First-principles data

formula & symmetry & theory & remark & mixing enthalpy with respect to Pmm2 RuCo₂Ni₃Al₆ and Pmm2 RuCo₂Rh₃Al₆ [meV per atom] \\
\hline
orthorhombic Al₆Co₂Ni₂RhRu & Pmm2, no. 25 & SCAN & doubtful: it includes the strain energy of another functional's geometry & 2.468 \\
RuCo2NiRh2Al6 & Pmm2 & TM & doubtful: it includes the strain energy of another functional's geometry & 9.349 \\